Calculated properties

Formula	Symmetry	Theory	Result	lab value
In7Cl9	Pa-3	r2SCAN meta-GGA	r2SCAN gap without SOC 2.21 eV	-
Al5 Mn2 Ti1	I4/mmm, no. 139	r2SCAN meta-GGA	mean atoms-in-molecules (AIM) basin volume for Ti 12.2 Å^3; mean atoms-in-molecules (AIM) basin volume for Mn 16.0 Å^3; mean atoms-in-molecules (AIM) basin volume for Al 14.4 Å^3	-
Dy3FeO6	Cmc21	r2SCAN+U	electron occupation of the 5d subshell per dysprosium atom 1.2; centroid of the occupied Dy 5d PDOS (E_VBM = 0) -2.54 eV; electron occupation of the 3d subshell per iron atom 5.7; centroid of the occupied Fe 3d PDOS (E_VBM = 0) -4.97 eV; electron occupation of the 2p subshell per oxygen atom 5.0; centroid of the occupied O 2p PDOS (E_VBM = 0) -1.96 eV	-
Ga3 S1 Te4 Y8	R-3m, no. 166	r2SCAN+rVV10	CIE L* 63; redness (a*) 4; CIE 1976 b* coordinate -2; C* 4	-
Ca2 Ru2 Si1 Sn1	P4mm, no. 99	r2SCAN meta-GGA	elastic stiffness C11 152 GPa; elastic stiffness C12 50.3 GPa; elastic stiffness C13 33.8 GPa; elastic stiffness C33 73.6 GPa; elastic stiffness C44 27.7 GPa; elastic stiffness C66 74.1 GPa	-
Sr2BiGaO6	I4/m	r2SCAN meta-GGA	Ga–O nearest-neighbor distance 1.97 Å; Bi–O nearest-neighbor distance 2.09 Å; Sr–O nearest-neighbor distance 2.59 Å	-
Mg8 Si1 Sn3	Pm-3m, no. 221	r2SCAN meta-GGA	shear modulus μ 39.4 GPa; E 93.1 GPa; transverse contraction ratio 0.18; theoretical density 3.26 g/cm3; bulk modulus 48.8 GPa; universal anisotropy index (5G_V/GR + KV/KR − 6) 0.04	-
Ba2 Fe1 O6 Ta1	Fm-3m, no. 225	r2SCAN+U	shear modulus μ 94.6 GPa; E 239 GPa; transverse contraction ratio 0.26; theoretical density 7.54 g/cm3; bulk modulus 168 GPa; universal anisotropy index (5G_V/GR + KV/KR − 6) 0.21	-
CaAg2Au10	Fmmm	r2SCAN meta-GGA	Re εr at 633 nm wavelength -12; imaginary relative permittivity (2nk) at 633 nm 8.2	-
Co1 Fe1 Ge4	Cmmm, no. 65	r2SCAN meta-GGA	elastic stiffness C44 73.6 GPa; elastic stiffness C55 76.7 GPa; elastic stiffness C66 17.2 GPa	-
NiCu2	C2/m	r2SCAN meta-GGA	elastic stiffness C11 280 GPa; elastic stiffness C12 117 GPa; elastic stiffness C13 140 GPa; elastic stiffness C22 282 GPa; elastic stiffness C23 147 GPa; elastic stiffness C33 259 GPa	-
KRuCl6	R-3	r2SCAN+rVV10	effective mass of electrons 6.50 m₀	-
spinel MgMn2O4	I4_1/amd, no. 141	r2SCAN+U	net magnetization 0.00 μB per atom	MgMn2O4 (phase not stated): saturation moment per atom 0.029 μB (4.2 K, approximate)
Ba2 Pt6 Si1 Sn1	C2/m, no. 12	r2SCAN meta-GGA	electron occupation of the 5p subshell per tin atom 2.9; barycentre of the filled part of the Sn 5p band referenced to the Fermi energy -3.59 eV; electron occupation of the 3p subshell per silicon atom 2.9; barycentre of the filled part of the Si 3p band referenced to the Fermi energy -4.23 eV	-
B1 Br1 Ca2 N2	R-3m, no. 166	r2SCAN meta-GGA	electron DOS mass mde 0.43 m₀; Nc at room temperature 7e+18 cm^-3; CB1–CB2 separation 1.56 eV; effective mass of holes 6.3 m₀; hole DOS mass mdh 15 m₀; effective density of states in the valence band at room temperature 1.4e+21 cm^-3	-
Zr2S2IBr	Pmm2	r2SCAN+rVV10	density of states at the Fermi energy including spin-orbit interaction 0.36 per eV per atom	-